r2SCAN meta-GGA gives the (100) surface of Y4GaTe3 (I-43m) a r2SCAN molecular adsorption energy of NH3 of -1.10 eV.